Computed values

1. (11-20) CSi3 surface (space group P3m1, #156), 5.1 Å film: GGA-PBEsol D(E) averaged from about 0.2 eV below to about 0.2 eV above E_F 0.472 states/eV per atom
2. Hf4CN3 (space group Pm-3m, #221), neutral Vac_Hf defect (next to 2 C and 4 N), 32-atom cell: rev-vdW-DF2 D(E) averaged from about 0.4 eV below to about 0.4 eV above E_F 0.222 states/eV per atom
3. WMoO6 (space group Pmc21, #26): optB86b-vdW calculated minimum direct band gap 2.354 eV
4. CoIr (space group P4/mmm, #123): GGA-PBEsol D(E) averaged from about 0.4 eV below to about 0.4 eV above E_F 1.330 states/eV per atom, spin polarization near E_F -5.98 %, highest spin moment of any atom 0.853 μ_B